## otherwise H-covered Si(111), band of the twist of SiH2 bonded to two Si (mixed with the rock of SiH3 bonded to Si; one mode per cell) at the reacting site after the step Si2H6(g) → Si2H5* + H* (at two neighbouring top atoms (bare Si and bare Si)), 1.2 nm² cell
DFT-PBEsol results
remark: not checked against measurements; the product may have lower forms; rough, from few k-points
integrated IR absorption intensity per cell, summed over both in-plane polarisations: 6.4 km/mol